According to PBEsol, GeSi2 (P3m1) has a Voigt–Reuss–Hill shear modulus of 59.00 GPa, a Hill Young's modulus EH of 143.9 GPa, an elastic stiffness constant C11 of 172.1 GPa, an elastic stiffness constant C12 of 47.10 GPa and an elastic stiffness constant C13 of 37.52 GPa.
At the PET-OMat-S (machine-learned potential) level, Mg4S2SeTe (P3m1) shows a Voigt–Reuss–Hill shear modulus of 15.35 GPa, a Hill Young's modulus EH of 41.30 GPa, an elastic stiffness constant C11 of 67.13 GPa, an elastic stiffness constant C12 of 36.55 GPa, an elastic stiffness constant C13 of 31.77 GPa and an elastic stiffness constant C33 of 66.91 GPa.
According to optB88-vdW, InGaAlAs3 (P3m1) has a Voigt–Reuss–Hill shear modulus of 32.62 GPa, a Hill Young's modulus EH of 82.08 GPa, an elastic stiffness constant C11 of 103.6 GPa, an elastic stiffness constant C12 of 35.56 GPa, an elastic stiffness constant C13 of 27.80 GPa and an elastic stiffness constant C33 of 119.9 GPa.
According to PET-OMat-S (machine-learned potential), MgAuSn (F-43m) (at the lattice parameters of MgCuSn) has a Voigt–Reuss–Hill shear modulus of 2.66 GPa, a Hill Young's modulus EH of 7.92 GPa, an elastic stiffness constant C11 of 128.1 GPa, an elastic stiffness constant C12 of 110.2 GPa, an elastic stiffness constant C44 of 0.80 GPa and a Poisson's ratio (Voigt–Reuss–Hill average) of 0.489.
At the MACE-MPA-0 (machine-learned potential) level, IrSi (P213) shows a Voigt–Reuss–Hill shear modulus of 116.6 GPa, a Hill Young's modulus EH of 307.9 GPa, an elastic stiffness constant C11 of 429.0 GPa, an elastic stiffness constant C12 of 213.6 GPa, an elastic stiffness constant C44 of 122.9 GPa and a Poisson's ratio (Voigt–Reuss–Hill average) of 0.320.
At the GFN1-xTB (tight binding) level, wurtzite beryllium selenide shows a Voigt–Reuss–Hill shear modulus of 69.36 GPa, a Hill Young's modulus EH of 165.1 GPa, an elastic stiffness constant C11 of 187.9 GPa, an elastic stiffness constant C12 of 48.64 GPa, an elastic stiffness constant C13 of 26.42 GPa and an elastic stiffness constant C33 of 219.8 GPa.
At the PET-MAD-S 1.6 (machine-learned potential) level, ZnHgTe2 (P3m1) shows a Voigt–Reuss–Hill shear modulus of 13.93 GPa, a Hill Young's modulus EH of 37.65 GPa, an elastic stiffness constant C11 of 61.41 GPa, an elastic stiffness constant C12 of 33.01 GPa, an elastic stiffness constant C13 of 26.96 GPa and an elastic stiffness constant C33 of 84.94 GPa.
At the SevenNet-0 (machine-learned potential) level, Ru2Co3Zn5 (P-6m2) shows a Voigt–Reuss–Hill shear modulus of 18.73 GPa, a Hill Young's modulus EH of 53.13 GPa, an elastic stiffness constant C11 of 189.7 GPa, an elastic stiffness constant C12 of 147.9 GPa, an elastic stiffness constant C13 of 66.95 GPa and an elastic stiffness constant C33 of 116.1 GPa.